crystal	symmetry	theory	density of electronic states g(E) within roughly 0.4 eV on either side of the Fermi level [states/eV per atom]
nickel indium bismuth antimonide (Ni<sub>6</sub>In<sub>2</sub>BiSb)	P-6m2	MS0	0.557